Relaxed structures from a DFT study of a single Ag adatom on monolayer 1T-HfSe2

They can include metastable forms and reference structures, such as a clean host or a free molecule. Learned potentials proposed many of the starting structures, and made any amorphous part.

A clean slab (16 Hf and 32 Se atoms), relaxed in r2SCAN+rVV10:
48
Lattice="15.0204 0 0 7.5102 13.0081 0 0 0 18.6" pbc="T T F"
Se 3.755 2.168 2
Se 7.51 2.168 2
Se 11.265 2.168 2
Se 15.02 2.168 2
Se 5.633 5.42 2
Se 9.388 5.42 2
Se 13.143 5.42 2
Se 16.898 5.42 2
Se 7.51 8.672 2
Se 11.265 8.672 2
Se 15.02 8.672 2
Se 18.776 8.672 2
Se 9.388 11.924 2
Se 13.143 11.924 2
Se 16.898 11.924 2
Se 20.653 11.924 2
Hf 0 0 3.557
Hf 3.755 0 3.557
Hf 7.51 0 3.557
Hf 11.265 0 3.557
Hf 1.878 3.252 3.557
Hf 5.633 3.252 3.557
Hf 9.388 3.252 3.557
Hf 13.143 3.252 3.557
Hf 3.755 6.504 3.557
Hf 7.51 6.504 3.557
Hf 11.265 6.504 3.557
Hf 15.02 6.504 3.557
Hf 5.633 9.756 3.557
Hf 9.388 9.756 3.557
Hf 13.143 9.756 3.557
Hf 16.898 9.756 3.557
Se 1.878 1.084 5.114
Se 5.633 1.084 5.114
Se 9.388 1.084 5.114
Se 13.143 1.084 5.114
Se 3.755 4.336 5.114
Se 7.51 4.336 5.114
Se 11.265 4.336 5.114
Se 15.02 4.336 5.114
Se 5.633 7.588 5.114
Se 9.388 7.588 5.114
Se 13.143 7.588 5.114
Se 16.898 7.588 5.114
Se 7.51 10.84 5.114
Se 11.265 10.84 5.114
Se 15.02 10.84 5.114
Se 18.776 10.84 5.114

A clean slab (16 Hf and 32 Se atoms), relaxed in rev-vdW-DF2:
48
Lattice="15.0004 0 0 7.5002 12.9908 0 0 0 18.5753" pbc="T T F"
Se 3.75 2.165 1.977
Se 7.5 2.165 1.977
Se 11.25 2.165 1.977
Se 15 2.165 1.977
Se 5.625 5.413 1.977
Se 9.375 5.413 1.977
Se 13.125 5.413 1.977
Se 16.875 5.413 1.977
Se 7.5 8.661 1.977
Se 11.25 8.661 1.977
Se 15 8.661 1.977
Se 18.75 8.661 1.977
Se 9.375 11.908 1.977
Se 13.125 11.908 1.977
Se 16.875 11.908 1.977
Se 20.625 11.908 1.977
Hf 0 0 3.552
Hf 3.75 0 3.552
Hf 7.5 0 3.552
Hf 11.25 0 3.552
Hf 1.875 3.248 3.552
Hf 5.625 3.248 3.552
Hf 9.375 3.248 3.552
Hf 13.125 3.248 3.552
Hf 3.75 6.495 3.552
Hf 7.5 6.495 3.552
Hf 11.25 6.495 3.552
Hf 15 6.495 3.552
Hf 5.625 9.743 3.552
Hf 9.375 9.743 3.552
Hf 13.125 9.743 3.552
Hf 16.875 9.743 3.552
Se 1.875 1.083 5.127
Se 5.625 1.083 5.127
Se 9.375 1.083 5.127
Se 13.125 1.083 5.127
Se 3.75 4.33 5.127
Se 7.5 4.33 5.127
Se 11.25 4.33 5.127
Se 15 4.33 5.127
Se 5.625 7.578 5.127
Se 9.375 7.578 5.127
Se 13.125 7.578 5.127
Se 16.875 7.578 5.127
Se 7.5 10.826 5.127
Se 11.25 10.826 5.127
Se 15 10.826 5.127
Se 18.75 10.826 5.127

A clean slab (16 Hf and 32 Se atoms), relaxed in PBEsol:
48
Lattice="14.8465 0 0 7.4232 12.8574 0 0 0 18.3846" pbc="T T F"
Se 3.712 2.143 1.945
Se 7.423 2.143 1.945
Se 11.135 2.143 1.945
Se 14.846 2.143 1.945
Se 5.567 5.357 1.945
Se 9.279 5.357 1.945
Se 12.991 5.357 1.945
Se 16.702 5.357 1.945
Se 7.423 8.572 1.945
Se 11.135 8.572 1.945
Se 14.846 8.572 1.945
Se 18.558 8.572 1.945
Se 9.279 11.786 1.945
Se 12.991 11.786 1.945
Se 16.702 11.786 1.945
Se 20.414 11.786 1.945
Hf 0 0 3.516
Hf 3.712 0 3.516
Hf 7.423 0 3.516
Hf 11.135 0 3.516
Hf 1.856 3.214 3.516
Hf 5.567 3.214 3.516
Hf 9.279 3.214 3.516
Hf 12.991 3.214 3.516
Hf 3.712 6.429 3.516
Hf 7.423 6.429 3.516
Hf 11.135 6.429 3.516
Hf 14.846 6.429 3.516
Hf 5.567 9.643 3.516
Hf 9.279 9.643 3.516
Hf 12.991 9.643 3.516
Hf 16.702 9.643 3.516
Se 1.856 1.071 5.087
Se 5.567 1.071 5.087
Se 9.279 1.071 5.087
Se 12.991 1.071 5.087
Se 3.712 4.286 5.087
Se 7.423 4.286 5.087
Se 11.135 4.286 5.087
Se 14.846 4.286 5.087
Se 5.567 7.5 5.087
Se 9.279 7.5 5.087
Se 12.991 7.5 5.087
Se 16.702 7.5 5.087
Se 7.423 10.714 5.087
Se 11.135 10.714 5.087
Se 14.846 10.714 5.087
Se 18.558 10.714 5.087
